Calculated properties

- a-InGaZnO4 (low density, 5.53 g/cc), Ga atom (neighbours O at 1.85, 1.86, 1.93, 2.01 and 2.18 Å; nearest metal Zn at 2.77 Å; 3.26 Å from the defect) at interstitial H (charge 0; as H on metal; nearest metals Zn at 1.8 Å, Zn at 1.8 Å, Zn at 2.8 Å, Ga at 3.1 Å and Ga at 3.1 Å): r2SCAN (remark: a learned potential made the glass; the structure isn't a minimum in HSE06; this method's Ga and In couplings were 30 to 70% too small in two measured radicals; the isotropic part lacks core polarization; this form is never the stable one in HSE06) isotropic hyperfine parameter for ⁶⁹Ga -35.5 MHz, smallest-magnitude principal component of the ⁶⁹Ga HFC tensor -33.8 MHz, ⁶⁹Ga hyperfine principal value (intermediate in magnitude) -36.0 MHz, ⁶⁹Ga hyperfine principal value (largest in magnitude) -36.9 MHz